Simulation summary

With LDA, we obtain for Pca2_1 HfO2:(Gd,Si) with 12.5% Gd and 6.25% Si on the cation sublattice and 3.12% charge-compensating V_O on the O sublattice (zero stress, single Hf26Gd4Si2O62 SQS, lowest-energy unconstrained switching path found, 32 f.u. reversed) (remark: not checked against measurements; the polar phase is strongly distorted; the path passes a structure below both polar states) a switching barrier of 22.7 meV per formula unit.